DFT results

aluminum nitride (AlN), germanium–oxygen complex (Ge_Al–O_N), charge -1, spin 1/2, about C1 symmetry, nucleus: N with 3 Al at 1.82 to 1.84 Å, 2.33 Å from the atom with the most spin
functional: PBEsol on HSE06 geometries
remark: this charge is never the stable one
isotropic ¹⁴N hyperfine coupling a: 56.1 MHz
axial ¹⁴N hyperfine coupling b (A∥ = a + 2b): 5.21 MHz
quadrupole coupling eQVzz/h of ¹⁴N: 0.75 MHz
net spin on the atom (in its Voronoi cell): 0.125 electrons

rhombohedral AlLaO₃, nitrogen–hydrogen complex (N_O–Hᵢ), most favourable atomic arrangement for each defect charge
functional: hybrid DFT (HSE06)
remark: rough, as the host's stress is far from linear; the pair may not be bound; it may have changed its form; not checked against measurements
transition level above the valence band top at +1% strain under uniaxial stress along [100] in the most favourable orientation (0/-2): 5.096 eV

regular Si–N bond in the interfacial region of Si₄O₅N₂ on Si(001), 0.9 Å into the Si from interface 1, total charge 0, reaction: Si-N + H2 → Si-H + H-N
functional: DFT (r2SCAN)
remark: one path at one site in one model; not checked against measurements
forward barrier: 1.45 eV
reverse barrier: 2.17 eV
reaction energy (final less initial state): -0.72 eV

low-density a-InGaZnO₄ (ρ = 4.75 g/cm³), In atom (bonded to 3 O and 1 H; to 4 O without the defect; 1.87 Å from the defect) at an O vacancy with one H 4.3 Å away (charge +1; as H on metal; the missing O was bonded to 2 In and 1 Ga; the metals nearest to the vacant site are Ga at 1.9 Å, In at 2.4 Å, In at 2.9 Å, Zn at 3.3 Å and Zn at 4.0 Å)
functional: DFT (r2SCAN)
remark: not checked against measurements; a learned potential made the glass; without the cell's charged background, about 0.2 eV higher per unit of positive charge; with the core hole its sign may differ
initial-state In 1s binding-energy shift (relative to its element's mean in the defect-free film): 0.83 eV
initial-state In 1s binding-energy shift (relative to the same atom without the defect): 0.47 eV

gas-phase dissociation Ti(NHtBu)(OMe)3⁻ → Ti(OMe)3 + NHtBu⁻
functional: ωB97M-V//ωB97X-D3(BJ)
remark: not checked against measurements
dissociation energy at 0 K: 2.98 eV

Ge(110), with one H on each top Ge atom, etch step Cl2(g) → Cl (on a further Ge) + Cl (on the site's own Ge and its neighbour Ge), with the surface's Ge-Ge and Ge-Ge parted (the first reaction of Cl2 near the Ge-Ge back bond of (*Ge)(*GeH)2GeCl), 1.36 nm² cell
functional: transition-state theory on HSE06-D3(BJ)//r2SCAN+rVV10
remark: r2SCAN+rVV10 missed its lab check on barriers; another bond may react more easily
log10 of the rate of crossing the barrier in s⁻¹ (from the gas at 1 Torr, per free site, 25 °C): -7.4
log10 of the rate of crossing the barrier in s⁻¹ (from the gas at 1 Torr, per free site, 250 °C): -3.1
log10 of the rate of crossing the barrier in s⁻¹ (from the gas at 1 Torr, per free site, 600 °C): -0.6
log10 of the rate constant of crossing the barrier in s⁻¹ (from the adsorbed state, 25 °C): -1.4
log10 of the rate constant of crossing the barrier in s⁻¹ (from the adsorbed state, 250 °C): 4.6
log10 of the rate constant of crossing the barrier in s⁻¹ (from the adsorbed state, 600 °C): 7.7

In-Ga-Zn oxide (amorphous, 2:1:2 metal atomic ratio), O atom (bonded to 1 In, 1 Ga and 1 Zn; to 1 In, 1 Ga and 2 Zn without the defect; 2.80 Å from the defect) at interstitial H (charge +1; as a hydroxyl; nearest metals Ga at 2.4 Å, Zn at 2.4 Å, Ga at 2.9 Å, Zn at 3.0 Å and In at 3.3 Å)
functional: LAK on r2SCAN geometries
remark: such values missed their lab check; a learned potential made the glass; the sign means little, as η is near 1
quadrupole coupling C_Q of ¹⁷O: 4.26 MHz

clean AlSb(110) surface, neutral Mg atom on Al's site, lateral cell area of 1.61 nm²
functional: HSE06-D3(BJ)//r2SCAN+rVV10
remark: r2SCAN+rVV10 missed its lab check; its electronic state is in doubt
segregation energy from the sixth atomic layer to the top atomic layer (negative if favourable): -0.66 eV
segregation energy from the sixth atomic layer to the second atomic layer (negative if favourable): -0.13 eV
segregation energy from the sixth atomic layer to the third atomic layer (negative if favourable): -0.05 eV
segregation energy from the sixth atomic layer to the fourth atomic layer (negative if favourable): -0.02 eV

amorphous In-Ga-Zn oxide (In:Ga:Zn = 1:2:1), O atom (bonded to 2 Ga and 1 Zn; 3.72 Å from the defect) at an O vacancy holding one H (charge +1; as H on metal; the missing O was bonded to 1 In, 1 Ga and 1 Zn; nearest metals Ga at 1.8 Å, Zn at 2.3 Å, In at 2.6 Å, Ga at 3.2 Å and Zn at 3.3 Å)
functional: DFT (r2SCAN)
remark: not checked against measurements; a learned potential made the glass; without the cell's charged background, about 0.2 eV higher per unit of positive charge; with the core hole its sign may differ
initial-state O 1s binding-energy shift (relative to its element's mean in the defect-free film): 0.18 eV
initial-state O 1s binding-energy shift (relative to the same atom without the defect): 0.04 eV

bare β-Si3N4(0001), surface N atom (bonded to 2 Si, and to Ti of the adsorbate; 0.3 Å below the adsorbate-free surface's top heavy atom; N-Si 1.68 to 1.72 Å, N-adsorbate Ti 2.34 Å) beside reacted Ti(NMe2)4 (split into C6H18N3Ti (on N and Si) and C2H6N (on Si)), coverage 0.67 per nm²
functional: PBEsol ΔSCF on r2SCAN+rVV10 geometries
remark: its lab check passed, but had no case like this; the surface is metastable, as it has a lower form; other products may be lower
core-level N 1s binding energy (from the vacuum level of the adsorbate-free surface, calibrated to one measured line): 401.95 eV
core-level N 1s binding-energy shift (relative to the substrate's own line): -0.86 eV

(111) face of bare rhodium, ordered monolayer of the carboxylic acid C13H10O2 (R-COOH → RCOO* + ½ H2, R = biphenyl-4-yl), 4.6 × 10¹⁴ molecules/cm², 2 per cell
functional: optB88-vdW on rev-vdW-DF2 geometries
remark: not checked against measurements; noisy by about 0.05 eV
work function of the uncoated surface: 5.46 eV

isolated slab with 5 metal-atom layers built from bulk P21/c HfO₂ in the (-111) orientation, O → NH substitution, 4 per 44 Å² on each side
functional: r2SCAN+rVV10
remark: the same calculation in HSE06 missed its lab check; sensitive to the arrangement of H; the k-mesh can miss a band edge
ionisation energy (from the bulk band edge, mean of both faces): 4.89 eV

In–N bond cleavage in In(NH₂)₂(NH₃)-NHIn(NH₂)₂(NH₃) (a cluster model of InN) by HCl in aqueous solution, 3 additional explicit water molecules, 1 M preassociated etchant, incoming ligand binds to the metal first
functional: ωB97M-V/C-PCM//B3LYP-D4
remark: this method missed its lab check; the metal has fewer neighbors than in many solids, so may react far more easily than its film; the metal may hold too few waters; ωB97M-V's barriers on metals are below measured ones; forms with a further bridge, which can be much lower, were left out
Gibbs energy barrier at 25 °C (largest rise from the reactants or any minimum reached first): 70.2 kJ/mol
log10 of the Eyring rate per bond in s⁻¹ (25 °C, 1 mol/L of preassociated etchant): 0.5

surface obtained by adsorbing 7.8 HCl per nm² on the bare (101) face of anatase TiO₂, reaction HCl(g) → HCl(surface, split or whole), A = 1.16 nm² per surface cell
functional: HSE06//r2SCAN+rVV10
remark: not checked against measurements; a rebuilt layer, which a real surface needn't reach
mean reaction energy (from zero up to this coverage): -0.70 eV
mean reaction energy (from 5.2 per nm² up to this coverage): -0.15 eV

silver (111) surface, bare before adsorption, with 10.4 × 10¹⁴ S atoms/cm² adsorbed, reaction H2S(g) → S(surface) + H2(g), A = 0.86 nm² per surface cell
functional: rev-vdW-DF2//r2SCAN+rVV10
remark: r2SCAN+rVV10 missed its lab check; a rebuilt layer, which a real surface needn't reach
mean reaction energy (from zero up to this coverage): -0.30 eV

ligand-exchange reaction B(CH₃)₃(g) + SiH₃N(CH₃)₂(g) → B(CH₃)₂(N(CH₃)₂)(g) + SiH₃CH₃(g)
functional: ωB97M-V//ωB97X-D3(BJ)
remark: not checked against measurements
reaction enthalpy at 298 K: -79.6 kJ/mol
Gibbs energy of reaction at 100 °C and 1 bar: -72.8 kJ/mol
Gibbs energy of reaction at 200 °C and 1 bar: -71.6 kJ/mol
Gibbs energy of reaction at 300 °C and 1 bar: -70.4 kJ/mol
Gibbs energy of reaction at 400 °C and 1 bar: -69.3 kJ/mol